Calculated properties

[r²SCAN] Zr3IrN (space group Cmcm): density = 9.41 g/cm³, energy above competing phases = -17 meV/atom, cohesive energy = 7.05 eV/atom, states at Fermi level = 0.50 per eV per atom
[optB86b-vdW] ordered SnTe0.25Se0.75 (space group Pm, no. 6): density = 6.14 g/cm³, energy above competing phases = 15 meV/atom
[band alignment in G0W0 (on r2SCAN's bands)] BiSb3Te6(001) surface (space group Pmc2_1, no. 26) (remark: from the mean of two unlike faces; the crystal distorts in a learned potential): ionisation energy by G0W0 = 5.33 eV, electron affinity by G0W0 at the most stable face = 4.41 eV
[PBEsol] fluorite-type cobalt disilicide(111) surface, nonmagnetic calculation: surface energy = 1.70 J/m2
[r²SCAN] Ti3Sn7O20 (space group Cmmm, no. 65): energy to sulfide it with H2S = -0.15 eV per H₂S
[r²SCAN] ScTi2N2(01-15) surface (space group R-3m, no. 166) (remark: on (01−15), with the saddle 0.61 eV below the gas): barrier to splitting gaseous NH3 in r2SCAN = 0.00 eV
[HSE06] Hg5Br2 (space group C2/m): computed band gap = 0.00 eV
[r2SCAN+rVV10] SrSbO2Cl (space group Cmcm): elongation of the equilibrium shape = 1.24, flatness of the equilibrium shape = 1.467, share of the equilibrium shape on its main form of face = 46 %, mean surface energy of the equilibrium shape = 0.64 J/m², formation energy of a 5 nm particle = -2.285 eV per atom, sphericity of the equilibrium shape = 0.87